First-principles data

| crystal | space group | system | functional | remark | volume [Å³/atom] |
|---|---|---|---|---|---|
| rhombohedral AlBi2FeO6 | R3, rhombohedral | - | SevenNet-0 (machine-learned potential) | not the ground state | 12.0 |
| Si3Ge2Sn | Imm2 | -2.4% uniaxial strain along [100] | PBE | - | 23.7 |
| monoclinic ordered Bi$_{2}$Se$_{1.5}$Te$_{1.5}$ | C2, #5 | - | optB86b-vdW | - | 31.5 |
| In2Ga2P3Sb | Amm2 | -1.6% uniaxial strain along [100] | r2SCAN | - | 24.8 |
| trigonal diniobium carbide | P$\bar{3}$m1, #164 | +1.5% uniaxial strain along [11-20] | PET-OMAD-S (machine-learned potential) | - | 13.8 |
| tetragonal Pd$_{2}$ThGe$_{2}$ | I4/mmm, #139 | - | LDA | - | 18.1 |
| hexagonal Au$_{6}$CSi$_{2}$ | P$\bar{6}$2m, #189 | at 16 GPa | PBEsol | - | 14.3 |
| orthorhombic PdCo$_{3}$ | Imm2, #44 | spins alternating (100) planes | PBEsol | - | 11.6 |